Calculated properties

amorphous Si3N4 with 4.3 NH2 and 4.3 NH per nm², reaction N-H* + Ru(dmpd)2 → N-Ru(dmpd)* + Hdmpd (Ru(dmpd)2 = bis(2,4-dimethylpentadienyl)ruthenium) at a full inhibitor layer of acetic acid (bound by AcOH + NH2* → C2H3O2* + NH3; 4.3 per nm²), 1.16 nm² cell, gas at 10 Pa
functional: transition-state theory on optB88-vdW//r2SCAN+rVV10
remark: not checked against measurements; a higher saddle may lie on the way; a spectator ligand has slipped on or left its metal; its edge-sharing tetrahedra may be unusually reactive; one patch of a glass that a learned potential made; the slab has a lower form; with estimated vibrations
Arrhenius activation energy of the surface reaction starting from the adsorbed state at 250 °C: 3.36 eV
log10 of the rate constant from the adsorbed state in s⁻¹ at 250 °C: -19.5
log10 k$_r$ (reverse reaction, k$_r$ in s⁻¹) at 250 °C: 8.7
log10 of the reactive sticking probability at 250 °C: -29.6

Ru (0001), bare, reaction Ru(C6H6)(chd) → C12H13Ru* + H* (by C-H scission; Ru(C6H6)(chd) = (benzene)(1,3-cyclohexadiene)ruthenium) at a full inhibitor layer of acetylacetone (enol) (bound by Hacac → C5H7O2* + ½ H2; 2.5 per nm²), less one molecule per cell,, 1.57 nm² cell, gas at 10 Pa
functional: transition-state theory on r2SCAN+rVV10
remark: not checked against measurements; a spectator ligand has slipped on or left its metal; with estimated vibrations
Arrhenius activation energy of the surface reaction starting from the adsorbed state at 250 °C: 0.81 eV
log10 of the first-order pre-exponential factor for reaction of the adsorbed species in s⁻¹ at 250 °C: 12.9
log10 of the rate constant from the adsorbed state in s⁻¹ at 250 °C: 5.1
log10 k$_r$ (reverse reaction, k$_r$ in s⁻¹) at 250 °C: 7.2
log10 of the reactive sticking probability at 250 °C: -4.4

a-SiO$_2$ (4.1 OH/nm²), reaction [C4H10O3P]* + Mo(cht)(CO)3 → [C4H10O3P]Mo(cht)(CO)2* + CO (Mo(cht)(CO)3 = tricarbonyl(cycloheptatriene)molybdenum) at a full inhibitor layer of butylphosphonic acid (bound by BuPO3H2 + OH* → PC4H10O3* + H2O; 3.4 per nm²), less one molecule per cell,, 1.45 nm² cell, gas at 10 Pa
functional: transition-state theory on HSE06-D3(BJ)//r2SCAN+rVV10
remark: not checked against measurements; an unconfirmed saddle; one patch of a glass that a learned potential made; the slab has a lower form; with estimated vibrations
Arrhenius activation energy of the surface reaction starting from the adsorbed state at 250 °C: 1.30 eV
log10 of the rate constant from the adsorbed state in s⁻¹ at 250 °C: 0.7
log10 k$_r$ (reverse reaction, k$_r$ in s⁻¹) at 250 °C: 8.3
log10 of the reactive sticking probability at 250 °C: -11.4

bare TiN(100) surface, reaction Ru(EtCp)2 → C14H17Ru* + H* (by C-H scission, on the surface's metal atoms; Ru(EtCp)2 = bis(ethylcyclopentadienyl)ruthenium) at a full inhibitor layer of 3-hexyne (bound by hexyne → C6H9* + ½ H2; 2.8 per nm²), less one molecule per cell,, 1.78 nm² cell, gas at 10 Pa
functional: transition-state theory on rev-vdW-DF2//r2SCAN+rVV10
remark: not checked against measurements; its electronic state is in doubt; with estimated vibrations
Arrhenius activation energy of the surface reaction starting from the adsorbed state at 250 °C: 1.73 eV
log10 of the rate constant from the adsorbed state in s⁻¹ at 250 °C: -3.2
log10 k$_r$ (reverse reaction, k$_r$ in s⁻¹) at 250 °C: 7.4
log10 of the reactive sticking probability at 250 °C: -13.9

amorphous HfO2 with 6.7 OH per nm², reaction O-H* + HfCp(NMe2)3 → O-Hf(C5H5)(NMe2)2* + HNMe2 (HfCp(NMe2)3 = (cyclopentadienyl)tris(dimethylamido)hafnium) at a full inhibitor layer of 3-hexyne (bound by hexyne + H* → C6H11*; 2.5 per nm²), 1.19 nm² cell, gas at 10 Pa
functional: transition-state theory on rev-vdW-DF2//r2SCAN+rVV10
remark: not checked against measurements; a surface atom is drawn up, over an unknown barrier; an unconfirmed saddle; one patch of a glass that a learned potential made; with estimated vibrations
Arrhenius activation energy of the surface reaction starting from the adsorbed state at 250 °C: 2.17 eV
log10 of the rate constant from the adsorbed state in s⁻¹ at 250 °C: -12.8
log10 k$_r$ (reverse reaction, k$_r$ in s⁻¹) at 250 °C: 7.3
log10 of the reactive sticking probability at 250 °C: -26.3

a-Al$_2$O$_3$ (7.2 OH/nm²), reaction [C6H6N]* + HfCl4 → Cl* + [C6H6N]HfCl3 at a full inhibitor layer of aniline (bound by aniline + OH* → C6H6N* + H2O; 4.5 per nm²), 1.11 nm² cell, gas at 10 Pa
functional: transition-state theory on rev-vdW-DF2//r2SCAN+rVV10
remark: not checked against measurements; from a constrained structure, not a true saddle; one patch of a glass that a learned potential made; the constraint may raise the top; the slab has a lower form; the true top may be higher; with estimated vibrations
Arrhenius activation energy of the surface reaction starting from the adsorbed state at 250 °C: 2.34 eV
log10 of the rate constant from the adsorbed state in s⁻¹ at 250 °C: -10.0
log10 of the reactive sticking probability at 250 °C: -24.7

W (110), bare, reaction Mo(cht)(CO)3 → Mo(cht)(CO)2* + CO* (Mo(cht)(CO)3 = tricarbonyl(cycloheptatriene)molybdenum) at a full inhibitor layer of bis(dimethylamino)dimethylsilane (bound by SiMe2(NMe2)2 → SiC4H12N* + C2H6N*; 1.3 per nm²), 1.48 nm² cell, gas at 10 Pa
functional: transition-state theory on rev-vdW-DF2//r2SCAN+rVV10
remark: not checked against measurements; from a constrained structure, not a true saddle; the inhibitors move aside, over an unknown barrier; the rate leaves out the wait in a deeper state, so may be far too fast; the top may be a constrained point on the way into the layer; with estimated vibrations
Arrhenius activation energy of the surface reaction starting from the adsorbed state at 250 °C: 1.64 eV
log10 of the rate constant from the adsorbed state in s⁻¹ at 250 °C: -6.5
log10 of the reactive sticking probability at 250 °C: -20.6